Calculated properties

one additional Ir atom in an H-free amorphous SiOC network with 9% C, in charge state +2, EF = (E_VBM + E_CBM)/2, averaged over the most favourable site per cell | DFT (r2SCAN) (remark: not checked against measurements; the glass is a bond-switching model) | solution energy (against bulk Ir): 5.89 eV | solution energy (against a free Ir atom): -1.22 eV
AuAl2 (space group Fm-3m), Sn on Al's site, rich limits set by the pure elements or spontaneous vacancies, ignoring other compounds | PBEsol on r2SCAN geometries (remark: not checked against measurements) | solution energy (Au-rich, Sn from bulk Sn): 0.12 eV | solution energy (Al-rich, Sn from bulk Sn): 0.80 eV
zirconium (Zr) (space group P6_3/mmc), Ir_{i} | RPBE on r2SCAN geometries (remark: not checked against measurements) | solution energy (against bulk Ir): 0.18 eV
ZrC (space group Fm-3m), interstitial O, most stable site, O takes a site of C and pushes that atom out, O next to 6 Zr and 1 C, host C displaced off the lattice sites, O taken from H2O with release of H2 | DFT (r2SCAN) (remark: not checked against measurements) | solution energy (without zero-point energy): 1.15 eV | solution energy (with zero-point energy): 0.91 eV
Ta2C (space group P-3m1), In on Ta's site | PBEsol on r2SCAN geometries (remark: not checked against measurements) | solution energy (against bulk In and bulk Ta): 3.33 eV
titanium disilicide (TiSi2) (space group Cmcm), Ge_{i} | optB86b-vdW on r2SCAN geometries (remark: not checked against measurements; it pushes an atom of Si off its site) | solution energy (against bulk Ge): 4.59 eV
vanadium carbide (VC) (space group Fm-3m), O_{i}, most stable configuration, O on the site of a displaced C atom, 6 V and 1 C neighboring O, host C left off lattice positions, relative to O2 gas | DFT (r2SCAN) (remark: not checked against measurements; run without spin, though r2SCAN would give the crystal moments) | solution energy (without zero-point energy): 0.23 eV | solution energy (with zero-point energy): 0.24 eV
an extra Co atom in amorphous LaAlO3, charge +1, Fermi level at mid-gap, mean over cells' lowest sites | DD-PBE0 on r2SCAN geometries (remark: not checked against measurements; a learned potential made the glass) | solution energy (against a free Co atom): -2.64 eV
an extra Ag atom in amorphous HfSiO4, charge 0, mean over cells' lowest sites | r2SCAN+rVV10 on r2SCAN geometries (remark: not checked against measurements; a learned potential made the glass; an electronic state is unsure) | solution energy (against bulk Ag): 1.98 eV | solution energy (against a free Ag atom): -1.19 eV
Ta4N5 (space group I4/m), Ga_{N}, lowest-energy inequivalent site | DFT (r2SCAN) (remark: not checked against measurements) | solution energy (against bulk Ga and N2): 4.83 eV
cobalt disilicide (CoSi2) (space group Fm-3m), Be_{Co}, chemical-potential range limited by precipitation of the pure elements or by vacancies forming spontaneously, without other compounds as competing phases | RPBE on r2SCAN geometries (remark: not checked against measurements) | solution energy (Co-rich, Be from bulk Be): 1.31 eV | solution energy (Si-rich, Be from bulk Be): 0.07 eV
isolated Sc atom dissolved in sp²-bonded a-BN, in charge state +1, EF = (E_VBM + E_CBM)/2, averaged over the most favourable site per cell | DFT (r2SCAN) (remark: not checked against measurements; the glass is a bond-switching model; the guest binds to a flaw of the glass in some cells; an electronic state is unsure; the glass settled further in some cells) | solution energy (against bulk Sc): -3.18 eV | solution energy (against a free Sc atom): -7.19 eV
IrO2 (space group P42/mnm), He trapped at a vacancy of O, He next to 5 O and 2 Ir, including the vacancy's formation, He taken from He gas, removed O referred to the pure element | r2SCAN+rVV10 on rescaled r2SCAN geometries (remark: not checked against measurements) | solution energy (without zero-point energy): 5.57 eV | solution energy (with zero-point energy from r2SCAN): 5.67 eV
single interstitial Ru atom in a-La2Hf2O7, q = 0, ensemble mean over amorphous models, lowest-energy site in each | r2SCAN+rVV10 on r2SCAN geometries (remark: not checked against measurements; a learned potential made the glass) | solution energy (against bulk Ru): 2.79 eV | solution energy (against a free Ru atom): -3.88 eV
one Sn interstitial in porous carbon-doped oxide (SiCOH) with a methyl-to-Si ratio of 2/3, in charge state +2, EF = (E_VBM + E_CBM)/2, averaged over the most favourable site per cell | DFT (r2SCAN) (remark: not checked against measurements; the glass is a bond-switching model) | solution energy (against bulk Sn): 4.03 eV | solution energy (against a free Sn atom): 0.90 eV